DFT results

At the DFT-PBEsol level, CdAs (Pbca) (remark: doubtful: the gap is so narrow that the bands may be crossed or inverted) shows a computed direct band gap of 0.393 eV.
According to PBE0@PBE, a Sr2OS(11-20) slab (R-3m, rhombohedral) (thickness t = 5.9 Å) has a computed direct band gap of 3.347 eV.